TaRhAl2 (space group P4/mmm), W on the Ta site (W(Ta)), sublattice concentration 1/8 by PBEsol+DMFT -> highest long-lived on-site d-electron moment in the paramagnetic (PM) phase 0.051 μB, highest instantaneous on-site magnetic moment of the d electrons 1.107 μB
Zr10NiSnSb4 (space group C2), neutral missing Zr atom (v(Zr)) (15-fold site), 32-atom supercell, referenced to the pure elements by r2SCAN+rVV10 -> E_f 2.42 eV
RuInPb (space group Imma) by DFT (PBEsol) -> average volume per atom 22.1 Å³ per atom
scandium monogermanide(101) (space group I4_1/amd), 7.6-Å-thick slab by AM05 -> calculated bandgap energy 0.00 eV
Ti2MoAu(110) (space group P4/mmm), 4.5-Å-thick slab by mBEEF -> electronic density of states near the Fermi level (within about 0.2 eV) 0.846 states/eV per atom
YPtZnAl2 (space group I4mm) by PET-MAD-S 1.6 (machine-learned potential) (remark: without LO-TO splitting) -> highest Γ-point phonon frequency 335 cm^-1
Pb2Ti3O8 (space group C2/m), (110) surface, 5.3 Å film by hybrid DFT (HSE06) -> mean nearest-neighbor separation 1.907 Å, geometric slab thickness excluding atomic radii 3.283 Å, minimum distance between any two atoms 1.763 Å
Au4In5Sn3 (space group Fmm2) by DFT (r2SCAN) -> electronic density of states near the Fermi level (within about 0.4 eV) 0.326 states/eV per atom
ordered Cd0.4Hg0.6S0.4Te0.6 (space group R3m) by DFT (PBEsol) (remark: without LO-TO splitting) -> highest Γ-point phonon frequency 278 cm^-1
ordered Mg0.2Cd0.8Te (space group R3m), As on the Te site (As(Te)) (site 5 of 5), sublattice concentration 1/20 by hybrid DFT (HSE06) -> calculated widest band gap in the vicinity of the Fermi level 1.585 eV, calculated HOMO-LUMO gap 0.000 eV
MgPb2S2Se (space group P3m1), neutral S vacancy (next to 3 Mg and 3 Pb), 24-atom cell by hybrid DFT (HSE06) -> calculated widest band gap in the vicinity of the Fermi level 0.613 eV, calculated HOMO-LUMO gap 0.613 eV
CaNi2Cu4(101) (space group I4/mmm), 7.6-Å-thick slab by r2SCAN+rVV10 -> E_vac − E_F 4.64 eV
BaSrCuGe(11-20) (space group R3m), 10.8-Å-thick slab by r2SCAN+rVV10 -> specific surface energy 0.69 J/m²
arsenic pentaselenide (space group Fdd2) by DFT (PBEsol) -> length of lattice vector a 11.75 Å, lattice parameter b 29.69 Å, lattice parameter c 5.896 Å
Sr3Al11 (space group C2/m), Tl on the Al site (Tl(Al)) (12-fold site), sublattice concentration 1/22 by r2SCAN+SOC -> electronic density of states near the Fermi level (within about 0.4 eV) 0.359 states/eV per atom
Pt6Zn8Al (space group R-3), neutral C in an interstitial position (C(i)), 30-atom supercell, referenced to the pure elements by PET-OMat-S (machine-learned potential) -> E_f 2.87 eV
CdHg2Te3(100) (space group I-4m2), 9.2-Å-thick slab by hybrid DFT (HSE06) -> ionisation energy 5.50 eV
V5Pt4Pd (space group P4/mmm) by BEEF-vdW -> formation energy -0.43 eV atom⁻¹
Fe2Co3, (0001)-oriented slab, ≈10-Å-thick layer, film plane {111} in the underlying cubic frame by DFT (PBEsol) (remark: not the ground state) -> E_vac − E_F 5.25 eV
RbAuSeS2(100) (space group C2/c), 9.1-Å-thick slab by hybrid DFT (HSE06) (remark: doubtful: the cells may differ in a second way, such as a distortion that only some of them made, so their differences needn't come from the stated change) -> geometric slab thickness excluding atomic radii 7.299 Å
ordered Ga0.25Al0.75As (space group I-42m), Cd on the Al site (Cd(Al)) (site 1 of 2), sublattice concentration 1/12 by DFT (r2SCAN) (remark: doubtful) -> cell spin magnetic moment 0.266 μB, largest local spin magnetic moment μ_spin 0.029 μB
Hf6VSb2 (space group P-62m) by DFT (r2SCAN) -> electronic density of states near the Fermi level (within about 0.4 eV) 0.725 states/eV per atom, elastic constant C11 140.3 GPa, elastic constant C12 152.8 GPa, elastic constant C13 85.81 GPa, elastic constant C33 160.0 GPa, elastic constant C44 83.34 GPa
TiSn2PtSe8 (space group P2/m) by hybrid DFT (HSE06) -> electronic density of states near the Fermi level (within about 0.4 eV) 0.130 states/eV per atom
Ti3MoCo2Ge3 (space group Amm2) by DFT (PBEsol) -> average volume per atom 14.0 Å³ per atom
TaW3S4Se4 (space group Imm2), neutral Se-on-S antisite (next to 1 Ta and 2 W), 24-atom cell by r2SCAN+D3(BJ) -> electronic density of states near the Fermi level (within about 0.4 eV) 0.255 states/eV per atom
SrCuSn2 (space group Cmcm), (001) surface, 6.8 Å film by DFT (PBEsol) -> E_vac − E_F 4.03 eV
pyrite-type palladium pernitride by hybrid DFT (HSE06) -> calculated widest band gap in the vicinity of the Fermi level 0.907 eV, calculated HOMO-LUMO gap 0.907 eV
MoPt6Ni5 (space group Immm) by DFT (PBEsol) -> electronic density of states near the Fermi level (within about 0.4 eV) 1.271 states/eV per atom, near-E_F spin polarization -20.63 %, modulus of rigidity (Hill average) 110.2 GPa, aggregate Young's modulus Y (VRH) 289.7 GPa, largest local spin magnetic moment μ_spin 0.447 μB, Voigt-Reuss-Hill Poisson ratio ν_VRH 0.315
Pd12NiSn3 (space group P4/mmm) by DFT (r2SCAN) -> length of lattice vector a 3.994 Å, lattice parameter c 15.54 Å
B1 yttrium antimonide(001), 9.2-Å-thick slab by r2SCAN+rVV10 -> specific surface energy 0.74 J/m²
TiAlNb2C4 (space group C2/m) by r2SCAN+SOC -> electronic density of states near the Fermi level (within about 0.2 eV) 0.196 states/eV per atom
ordered Hg0.25Zn0.75S (space group P-43m) by r2SCAN+D3(BJ)-ATM+SOC -> calculated widest band gap in the vicinity of the Fermi level 1.772 eV, calculated HOMO-LUMO gap 1.772 eV